Calculated properties

crystal  space group  system  method  remark  result
Sn<sub>2</sub>ZrPtS<sub>4</sub>Se<sub>4</sub>  -  neutral Sn-on-Se antisite (next to 2 Sn and 1 Zr) in a sheet, cell size N<sub>atoms</sub> = 36  HSE  doubtful: the step to a band edge, which was taken from another method's bands, may not hold here  calculated HOMO-LUMO gap 0.288 eV
rhombohedral diantimony triselenide  -  neutral Cu in an interstitial position, cell size N<sub>atoms</sub> = 35  DFT-LDA  -  calculated HOMO-LUMO gap 0.000 eV
Si2GeSn  Pm  under +1.5% of biaxial strain in the (010) plane ({11-20} on the underlying hexagonal axes)  r2SCAN+rVV10  -  calculated HOMO-LUMO gap 0.000 eV
trigonal InGa<sub>2</sub>PAs<sub>2</sub>  No. 156  Cd substituting for Ga (next to 1 As and 3 P), on 1 of 8 sublattice sites  PW91  -  calculated HOMO-LUMO gap 0.000 eV
trigonal Ge<sub>2</sub>Si  No. 156  neutral Si vacancy (site 4 of 4), cell size N<sub>atoms</sub> = 48  PBE0  doubtful: the moment doesn't fit the electron count, so bands are partly filled on this k-mesh  calculated HOMO-LUMO gap 0.000 eV; M<sub>tot</sub> per cell 0.999 Bohr magnetons; largest on-site spin moment 0.212 Bohr magnetons
monoclinic Cd<sub>5</sub>S<sub>2</sub>SeTe<sub>2</sub>  No. 8  As substituting for Te (site 2 of 2), on 1 of 6 sublattice sites  DFT-LDA  -  calculated HOMO-LUMO gap 0.000 eV
rhombohedral InGaO<sub>3</sub>  No. 155  N substituting for O (next to 2 Ga), on 1 of 24 sublattice sites  PBE0@PBE  -  calculated HOMO-LUMO gap 2.875 eV; M<sub>tot</sub> per cell 1 Bohr magnetons; largest on-site spin moment 0.267 Bohr magnetons
TiGeO4  I41/a  neutral Ge vacancy, 24-atom cell  HSE  -  calculated HOMO-LUMO gap 1.596 eV; M<sub>tot</sub> per cell 4 Bohr magnetons; largest on-site spin moment 0.713 Bohr magnetons